DFT results

Calculations on Si2CO6 in C2 (+1.5% biaxial strain in the (001) plane) with DFT-PBEsol yield a wavenumber of the lowest-lying optical phonon at the Brillouin zone centre (negative if imaginary) of 124.8 cm^-1, a mean electronic dielectric constant ε_∞ of 2.766 and a long-wavelength refractive index n_∞ averaged over polarisation directions of 1.663.

With PBEsol+SOC, we obtain for CsMnO4Rb2 in I-42m (external pressure of 1.5 GPa) a net magnetization of 0.25 Bohr magnetons per atom.